Simulation summary

Calculations on BaNi2GaGe (Pnma) with r²SCAN+rVV10 yield a volume of 20 Å³ per atom. With G₀W₀@r²SCAN (with r²SCAN's spin-orbit coupling added), we obtain for RhTeI (C2/m) a calculated least direct gap by G0W0 with spin-orbit coupling of 1.27 eV and a calculated excess of the least direct gap over the band gap by G0W0 with spin-orbit coupling of 0.25 eV. With r2SCAN, we obtain for TlBiOF2 (P4/nmm) a magnetic moment of 0.0 μB per atom. Calculations on Cs2AgAsCl6 (Amm2) with r²SCAN+rVV10 yield a magnetic moment of 0.0 μB per atom.